{"formula": "bond cleavage in adsorbed CH4 yielding CH3* + H* on the Mo/Si termination of tetragonal MoSi2(110)", "xc": "RPBE//rev-vdW-DF2", "remark": "the reactant is unbound in this method, so this means little", "activation barrier from the adsorbed reactant [eV]": 1.05}
{"formula": "bare Ru(0001)", "case": "one impact of a neutral 5 eV Cl atom, incident along the normal, aimed at a point 0.1 Å from the highest Ru atom, on a line that passes 0.10 Å from Ru at the top and 1.48 Å from Ru 2.0 Å below the top, slab at 0 K, depths below the host's highest atom, negative above it", "xc": "r2SCAN molecular dynamics", "remark": "one trajectory, not a mean", "gain in potential energy (at 1.3 fs) [eV]": -1.75, "gain in potential energy (at 11.4 fs) [eV]": -2.84, "gain in potential energy (at 20.8 fs) [eV]": -3.22, "gain in potential energy (at 32.2 fs) [eV]": 3.17, "gain in potential energy (at 38.4 fs) [eV]": -1.20, "gain in potential energy (at 55.9 fs) [eV]": 0.71}